* Ti4InN2S (P-6m2): MVS calculated Eg 0.0 eV